CeRu2Ge2 (I4/mmm): calculated and measured properties

### Net moment
| source | value | notes |
|---|---|---|
| r2SCAN | 0.194 μB/atom | calculated |
| r2SCAN+rVV10 | 0.192 μB/atom | calculated |
| measured | 0.43 μB | saturation moment per atom |
| measured | 0.38 μB | saturation moment per atom, ThCr2Si2 type, spontaneous moment, approximate |